Calculated properties

Calculations on S solute at the Σ9 (221)[1-10] STGB in bcc Mo (areal solute density 1.12 atoms/nm²) with PBEsol (remark: the same calculation in r2SCAN missed its lab check) yield a solute segregation energy from its most stable site in bulk Mo to the most favourable segregation site (negative for exothermic segregation) of -2.39 eV.